Simulation summary

Sb2Te3, recoiling Sb atom, tetradymite structure, 6-fold coordinated by Te, 140-atom supercell at 0 K, r2SCAN+rVV10 lattice constants, recoil ~3° from [10-10] and 42° from a bond direction, impact parameter 2.1 Å with the Te atom 2.4 Å ahead; r2SCAN molecular dynamics; maximum PKA displacement at a recoil energy of 6.91 eV 3.07 Å; maximum PKA displacement at a recoil energy of 8.29 eV 3.39 Å; maximum PKA displacement at a recoil energy of 9.09 eV 3.53 Å; maximum PKA displacement at a recoil energy of 9.95 eV 3.67 Å
BN in #216, recoiling B atom, T = 0 K, 184 atoms, CN = 4 (N), initial velocity along [-1 0.15 0.55], 46° off the PKA→bonded neighbor vector, impact parameter b = 0.7 Å to N 2.9 Å ahead; r2SCAN molecular dynamics; maximum PKA displacement at a recoil energy of 97.2 eV 3.93 Å; maximum PKA displacement at a recoil energy of 106 eV 4.59 Å
GaSb in F-43m, recoiling Ga atom, bonded to 4 Sb, 144-atom cell at 0 K, kicked along [-1 -0.72 0.65], 11° from pointing at a bonded neighbour, on a line that passes 0.5 Å from the Sb atom 2.6 Å ahead; r2SCAN molecular dynamics (remark: the pseudopotentials are a few % off in the closest collision); maximum PKA displacement at a recoil energy of 14.3 eV 3.37 Å; maximum PKA displacement at a recoil energy of 15.7 eV 4.30 Å
WSe2, recoiling W atom, 2H, PKA with 6 Se neighbours, 150 atoms, T = 0 K, r2SCAN+rVV10 lattice, direction [1 -0.71 -0.29 -0.73], 24° from the closest bond vector, passing 1.0 Å from the Se atom 2.3 Å ahead; r2SCAN molecular dynamics; maximum PKA displacement at a recoil energy of 29.7 eV 4.13 Å; maximum PKA displacement at a recoil energy of 32.6 eV 4.26 Å; maximum PKA displacement at a recoil energy of 35.7 eV 4.40 Å